First-principles data

A C atom (in C9H23HfN2O; bonded to 2 H, N and C; one of 2 alike) of the adsorbed product of the step O-Hf(NEtMe)3* + iPrOH → O-Hf(NEtMe)2(OiPr)* + HNEtMe (earlier: Hf(NEtMe)4 binds at O-H and loses NEtMe as HNEtMe) on α-cristobalite SiO2(101) with 4.9 single silanols per nm² (coverage 0.61 per nm²) was studied in r²SCAN ΔSCF on r²SCAN+rVV10 geometries (remark: its lab check passed, but had no case like this; the product may have lower forms), where its C 1s BE (vs. E_vac of the adsorbate-free surface, one-point calibration to experiment) equals 290.57 eV.
Within PBEsol ΔSCF on r²SCAN+rVV10 geometries, a C atom (in C7H9Ru; bonded to 3 H and C) of the adsorbed product of the step Ru(EtCp)2 → Ru(EtCp)* + EtCp* on Ru(0001), with a quarter layer of O in hcp hollows (2×2) (coverage 0.99 per nm²) (remark: its lab check passed, but had no case like this; the product may have lower forms) is found to have a C 1s binding energy (referenced to the Fermi level, calibrated to one measured line) of 284.82 eV.